{"compound": "(11-20) surface of wurtzite (P63mc) GaN", "system": "in H2O at Δμ = -1.0 eV (reference: free H2O molecule at 0 K), lowest-γ termination found", "method": "r²SCAN+rVV10", "remark": "this method missed its lab check", "E_s [J/m2]": 0.50}